Computed values

* F6SrVZn [P312]: MACE-MPA-0+D3(BJ) (machine-learned potential) elastic stiffness constant C44 37.81 GPa, Hill-averaged Poisson ratio 0.342, polycrystalline longitudinal sound velocity 5.186 km s⁻¹, polycrystalline shear wave velocity 2.542 km s⁻¹, Debye characteristic temperature from elastic data 345.7 K